First-principles data

Formula	Space group	Case	Method	Remark	Result
α-quartz SiO2	P3221	B on Si's site next to S on O's site, charge 0, C1 symmetry, local vibrational mode: the 2nd highest of 4	HSE06 at r²SCAN's lattice	its lab check passed, but had no case like this	wave number within the harmonic approximation 1329 cm⁻¹
adsorbate-free Si(001)-(2x1)	-	band of the Si-H stretch of SiH2 bonded to C and Ge (2 modes per cell) at the reacting site after the step SiH3CH3(g) → SiH2CH3* + H* (at the two atoms of one dimer (bare Si and bare Ge)), cell area 2.4 nm²	r²SCAN+rVV10	the product may have lower forms	intensity-weighted harmonic frequency ΣI_iω_i/ΣI_i 2186 cm⁻¹; Morse-estimated fundamental ν01 2108 cm⁻¹; harmonic band position after H → D exchange 1571 cm⁻¹